DFT results

## AgPt [P4/mmm]
LDA results
bulk resistivity × MFP, basal plane: 6.595 10⁻¹⁶ Ω m²
ρ × λ parallel to the c axis: 14.07 10⁻¹⁶ Ω m²